{"formula": "bare Co(0001) surface", "case": "surface Co atom (bonded to 9 Co, and to W of the adsorbate; 0.1 Å below the adsorbate-free surface's top heavy atom) beside intact adsorbed WCl5, adsorbed at an areal density of 1.19/nm²", "xc": "PBEsol ΔSCF on r²SCAN+rVV10 geometries", "remark": "its lab check passed, but had no case like this; its calibration, in a metal, may not carry over; about the mean of a spin-split line", "Co 2p3/2 binding energy (referenced to the Fermi level, calibrated to one measured line) [eV]": 778.35}